{"formula": "Co2CuAl3", "sg": "P4/mmm", "case": "(101) surface, 10.8 Å film", "xc": "DFT-PBEsol", "average distance from each atom to its closest neighbor [angstrom]": 2.427, "film thickness measured between the outermost atomic centers [angstrom]": 9.709, "shortest interatomic distance [angstrom]": 2.341}
{"formula": "BaRuRhP2", "sg": "I-4m2", "xc": "DFT-PBEsol", "compression modulus [GPa]": 101}
{"formula": "monoclinic KCu2NbSe4", "sg": "Pm", "case": "Ni at the Cu position (site 2 of 2), 1 out of 8", "xc": "DFT-PBEsol", "ΔE_sub [eV]": 0.36}
{"formula": "Ni6In2BiSb", "sg": "P-6m2", "xc": "DFT-PBEsol", "N(E) within ~0.4 eV of EF [states/eV per atom]": 0.607}